ZrTi2VSi2Ge2 (Pmmm), 2 + 2 superlattice
functional: DFT-PBEsol
N(E) within ~0.4 eV of EF: 0.634 states/eV per atom

HfZrCN (P3m1)
functional: SCAN
N(E) within ~0.4 eV of EF: 0.292 states/eV per atom